- amorphous HfO2 with 6.7 OH per 100 Å² of surface, reaction O-H* + Ge2H6 → O-GeH3* + GeH4, at a gas pressure of 10 Pa, in a 1.19 nm² simulation cell: transition-state theory on r2SCAN+rVV10 (remark: not checked against measurements; one patch of a glass that a learned potential made) Ea for desorption of the gaseous product (Arrhenius, 250 °C) 0.32 eV, log10 of the frequency factor for desorption of the gaseous product in s⁻¹ at 250 °C 14.0, common logarithm of k_des in s⁻¹ for the volatile product at 250 °C 10.9
- hydrogen-passivated Si0.5Ge0.5(100)-(2×1) surface with a single H on every dimer atom, reaction Ge-H* + MoOCl4 → Ge-MoOCl3* + HCl, at a gas pressure of 10 Pa, in a 1.22 nm² simulation cell: transition-state theory on optB88-vdW//r2SCAN+rVV10 (remark: not checked against measurements; one random arrangement of the alloy; with estimated vibrations) Ea for desorption of the gaseous product (Arrhenius, 250 °C) 0.17 eV, common logarithm of k_des in s⁻¹ for the volatile product at 250 °C 12.3
- hydroxylated hexagonal La2O3(0001) (10.0 OH/nm²), reaction Ru(dmbd)(CO)3 → Ru(dmbd)(CO)2* + CO (Ru(dmbd)(CO)3 = tricarbonyl(2,3-dimethylbutadiene)ruthenium), at a gas pressure of 10 Pa, in a 1.20 nm² simulation cell: transition-state theory on HSE06-D3(BJ)//r2SCAN+rVV10 (remark: not checked against measurements; the slab has a lower form; the surface has many forms, and lower ones may exist) Ea for desorption of the gaseous product (Arrhenius, 250 °C) 0.21 eV, common logarithm of k_des in s⁻¹ for the volatile product at 250 °C 11.9
- bare a-Al2O3, reaction [C6H5N]H* + Ru(EtCp)2 → [C6H5N]Ru(EtCp)* + EtCpH (Ru(EtCp)2 = bis(ethylcyclopentadienyl)ruthenium) at a full inhibitor layer of aniline (bound by aniline → C6H6N* + H*; 2.7 per nm²), at a gas pressure of 10 Pa, in a 1.11 nm² simulation cell: transition-state theory on ωB97M-V//r2SCAN+rVV10 (remark: not checked against measurements; one patch of a glass that a learned potential made; the separated products may be too high; with estimated vibrations) Ea for desorption of the gaseous product (Arrhenius, 250 °C) 0.80 eV, common logarithm of k_des in s⁻¹ for the volatile product at 250 °C 10.2